DFT results

Mn2CrO6 (101) surface (space group P4_2/mnm, No. 136) by r2SCAN => surface energy 1.5 J/m2
Li6Nb4Mn5H30 (112) surface (space group I-4, No. 82), non-spin-polarized by r2SCAN => surface energy 1.1 J/m2
Cs2SrCdI6 (space group I4/m), (101) surface by r2SCAN+rVV10 => surface energy 0.2 J/m2
CoSi (space group P21/c), (100) surface, no spin by r2SCAN => surface energy 2.1 J/m2